Calculated properties

When rhombohedral ScInAl<sub>2</sub>O<sub>6</sub> (space group No. 146) (biaxially strained by -3% in the (0001) plane, cell otherwise fixed) is calculated with PBE, the electron band mass is 0.46 m₀.